Simulation summary

formula  symmetry  method  remark  result
TaRhCu  I4mm, tetragonal  PET-OMAD-S (machine-learned potential)  -  c11 221.4 GPa; c12 242.2 GPa; c13 148.0 GPa; c33 389.2 GPa; c44 87.52 GPa; frequency of the highest optical mode at Γ in the computed cell 226.9 cm-1
AgInSe2  R-3m, rhombohedral  DFT-r2SCAN  -  c11 110.6 GPa; c12 48.89 GPa; c13 47.62 GPa; c33 89.95 GPa; c44 -32.12 GPa
PtPdGe  P4/nmm, tetragonal  PET-OMat-S (machine-learned potential)  -  c11 179.3 GPa; c12 141.5 GPa; c13 114.5 GPa; c33 269.8 GPa; c44 -5.70 GPa; frequency of the highest optical mode at Γ in the computed cell 266.4 cm-1
SrNiS3  P63/mmc  MACE-MPA-0 (machine-learned potential)  doubtful: the cell is unstable against strain in DFT  c11 90.94 GPa; c12 65.15 GPa; c13 34.72 GPa; c33 82.62 GPa; c44 -8.61 GPa